K3Ag3AsP in R3m, #160
functional: DFT (LDA)
remark: doubtful: it includes the strain energy of another functional's geometry
energy of mixing ΔE_mix (reference states: K3Ag3P2 and K3Ag3As2, both in space group R-3m): 0.855 meV/atom